Calculated properties

When a (110)-oriented lithium gallate surface in I-42d, tetragonal (9.5 Å thick layer) is calculated with PBEsol, the electron affinity (EA) is 3.63 eV. When a nanosheet of 4Hb-tantalum disulfide (3-layer) is calculated with HISS+SOC, the calculated bandgap is 0.00 eV. We ran optPBE-vdW on GaAl5P4Sb2 in Cm and found that its volume is 24.0 A^3/atom. When a (100)-oriented WTiO4 surface in P21212, orthorhombic (9.3 Å thick layer) is calculated with PBEsol, the ionization energy is 5.21 eV. When Al3BP3As in Pmm2, orthorhombic is calculated with PBEsol, the m_e* is 0.39 m_0. We ran HISS on HfSnS3Se in P-1, triclinic and found that its calculated max. energy gap near E_F is 1.535 eV and its calculated occupied-unoccupied gap is 1.535 eV. We ran HSE06 on a (100)-oriented SrAuZnSi2 surface in I-4m2, tetragonal (4.3 Å thick layer) and found that its electronic density of states near the Fermi level (within about 0.2 eV) is 0.253 states/eV per atom. When TiMo2Ga2 in P4/mbm is calculated with PBEsol, the heat of formation is -0.25 eV atom⁻¹.